Simulation summary

compound  symmetry  case  method  remark  ⁹¹Zr hyperfine interaction tensor eigenvalue closest to zero [MHz]  ⁹¹Zr principal hyperfine coupling constant of intermediate magnitude [MHz]  ⁹¹Zr hyperfine interaction tensor eigenvalue of greatest magnitude [MHz]
monoclinic ZrO2  P21/c  N on O's site next to Ti on Zr's site, charge 0, spin 1/2, on the O site with 3 Zr at a mean 2.09 Å, about C1 symmetry, nucleus: Zr with 6 O at 2.03 to 2.28 Å and 1 N at 2.24 Å, 2.24 Å from the atom with the most spin  HSE06  hardly checked against measurements for such a metal; this charge is never the stable one; the isotropic part is numerically unsure by about 3 MHz; the isotropic part lacks core polarization  7.81  8.77  9.72